Simulation summary

Compound  Symmetry  System  Method  γ_surf [J/m^2]
(0 0 1) monoclinic Ta₈Nb₃ surface  C2/m  d_slab = 10.9 Å  r2SCAN  2.91